Calculated properties

low-k organosilicate glass (SiCOH) with a 2:3 CH3:Si ratio (Si27C18O45H54 supercell), one Cl2 molecule by transition-state theory on PBE0-D3(BJ) on r2SCAN+rVV10 geometries (remark: not checked against measurements; the glass is a bond-switching model; for the intact gas, which may also react with the glass; uncertain by an order of magnitude or more; a real film may be far more permeable; in some cells a lower path may be missing, or the top is approximate, as no saddle converged, or what the saddle joins is unconfirmed) -> log10 P (P in mol m⁻¹ s⁻¹ Pa⁻¹, dilute gas, 200 °C, median of 5 cells) -20.1, log10 P (P in mol m⁻¹ s⁻¹ Pa⁻¹, dilute gas, 400 °C, median of 5 cells) -18.7
densified amorphous SiO2, one HCl molecule by transition-state theory on PBE0-D3(BJ) on r2SCAN+rVV10 geometries (remark: not checked against measurements; the glass is a bond-switching model; for the intact gas, which may also react with the glass; uncertain by an order of magnitude or more; a real film may be far more permeable; in some cells the top is approximate, as no saddle converged) -> log10 P (P in mol m⁻¹ s⁻¹ Pa⁻¹, dilute gas, 25 °C, median of 5 cells) -54.6, log10 P (P in mol m⁻¹ s⁻¹ Pa⁻¹, dilute gas, 200 °C, median of 5 cells) -40.4, log10 P (P in mol m⁻¹ s⁻¹ Pa⁻¹, dilute gas, 400 °C, median of 5 cells) -33.1, log10 P (P in mol m⁻¹ s⁻¹ Pa⁻¹, dilute gas, 900 °C, median of 5 cells) -25.7
phosphosilicate glass (PSG) with P:Si = 1:8 (Si32P4O74 model), one NH3 molecule, at one cell's bottleneck, in a ring of 11 Si, 1 P and 12 O atoms, centred 1.79 Å from the nearest atom of the undisturbed glass, closest contact N to Si 1.94 Å by transition-state theory on r2SCAN+rVV10 (remark: not checked against measurements; the glass is a bond-switching model; may hold only below about 10^3 Pa; uncertain by an order of magnitude or more; a real film may be far more permeable) -> log_10 of the 25 °C dilute-gas permeability through that cell, expressed in mol s⁻¹ m⁻¹ Pa⁻¹ -19.7
organosilicate glass (SiCOH) with CH3/Si = 1/3 (Si30C10O55H30 model), one Xe atom, at one cell's bottleneck, centred 2.05 Å from the nearest atom of the undisturbed glass, closest contact Xe to H 2.82 Å by transition-state theory on r2SCAN+rVV10 (remark: not checked against measurements; the glass is a bond-switching model; uncertain by an order of magnitude or more; a real film may be far more permeable) -> log_10 of the 25 °C dilute-gas permeability through that cell, expressed in mol s⁻¹ m⁻¹ Pa⁻¹ -27.8, log_10 of the 200 °C dilute-gas permeability through that cell, expressed in mol s⁻¹ m⁻¹ Pa⁻¹ -22.8, log_10 of the 400 °C dilute-gas permeability through that cell, expressed in mol s⁻¹ m⁻¹ Pa⁻¹ -20.3